1. Cu2 O24 P6 V3 W1 (P1, triclinic): r2SCAN+U magnetic moment per atom 0.14 μB per atom